Calculated properties

Crystal	Space group	System	Functional	Remark	Result	experiment
NiRu3	Pm-3m	-	PBE	-	electronic DOS in a window of about ±0.4 eV centered on the Fermi energy 1.323 states/eV per atom	-
TaW2Mo2	C2/m, no. 12	(100)-oriented surface, thickness t = 19.4 Å	PBEsol	-	E_surf 3.8 J/m2	-
Mg2SnSiO6	R3, no. 146	-	HSE06	-	calculated largest energy gap near the Fermi level 5.474 eV; calculated E_LUMO − E_HOMO 5.474 eV	-
fluorite-type SrCl2	Fm-3m, no. 225	Br_{Cl} center, on 1 of 16 sublattice sites	PBE	-	ΔE_sub 0.5 eV	-
Co4SiGe3	Cm	-	PBEsol	-	ΔEf -0.4 eV/atom	-
Ni2FePt	P4/mmm, no. 123	-	EAM (force field)	-	mean atomic volume 12 A^3/atom	-
rocksalt InSe	Fm-3m, no. 225	(110)-oriented surface, thickness t = 8.4 Å	PBE	-	E_surf 0.2 J/m2	-
Hf2SSe2Te	P3m1, no. 156	V_{S}× center, 24-atom supercell, referenced to the pure elements	PBE	doubtful: it includes the strain energy of another functional's geometry	E_f 4.1 eV	-
Cu	-	(110)-oriented surface, thickness t = 3.9 Å	PBEsol	doubtful: it includes the strain energy of another functional's geometry	E_surf 1.9 J/m2	Cu (Fm-3m): mean surface energy 1.65 J/m²
Sb3AsO6	P21, no. 4	-	PBE+D3(BJ)	doubtful	unit-cell parameter a 4.387 Å	-
FePCl	Pmn21	-	PBE	-	lowest optical phonon frequency at Γ (imaginary shown as negative) 123.2 cm^-1	-
GaAlN2	P3m1	(11-20) surface, 4.7 Å film	PBEsol	-	average nearest-neighbor distance 1.843 Å; z_max − z_min of the slab's atomic positions 3.240 Å; shortest interatomic contact 1.801 Å	-
ZnInAlO4	R3m, no. 160	(11-20)-oriented surface, thickness t = 8.2 Å	HSE06	-	ionisation energy 7.0 eV	-
TlAlF4	I4/mcm, no. 140	V_{Tl}× center, 24-site supercell	LDA	-	calculated largest energy gap near the Fermi level 3.856 eV; calculated E_LUMO − E_HOMO 0.000 eV	-
hexagonal-diamond Ge	-	Ge_{i}× center, 48-atom supercell, referenced to the pure elements	Tersoff (force field)	-	E_f 3.9 eV	-
Zn2Al5	C2/m, no. 12	Zn_{i}× center, Zn-rich environment, 35 atoms per supercell	rSCAN	doubtful: it includes the strain energy of another functional's geometry	E_f 1.2 eV	-
BaLa2HfO6	P21/c, no. 14	(001)-oriented surface, thickness t = 17.4 Å	WC	-	electron affinity χ 0.4 eV	-
β-NaFeO2-type MgSiN2	-	(010)-oriented surface, thickness t = 9.7 Å	LDA	-	ionisation energy 5.6 eV	-
Si3C2Ge	I-4m2	(100) surface, 6.5 Å film	PBE	-	WF 4.6 eV	-
BiSc3SeTe5	Cm	-	PBE+D3(BJ)	-	calculated E_gap 0.5 eV	-
BiGaS3	-	sheet	MACE-MPA-0 (machine-learned potential)	-	largest normal-mode wavenumber at the simulation cell's Brillouin-zone center 320.2 cm^-1	-
SiGeCO6	P2, no. 3	-	r2SCAN	doubtful	hole eff. mass (directional harmonic avg.) 1.701 m₀	-
Te3Se	Im-3m	-	PET-OMAD-S (machine-learned potential)	-	ΔEf 0.0 eV/atom	-
Ga2AlAs3	Imm2, no. 44	-	PET-OMAD-S (machine-learned potential)	-	ΔEf -0.3 eV/atom	-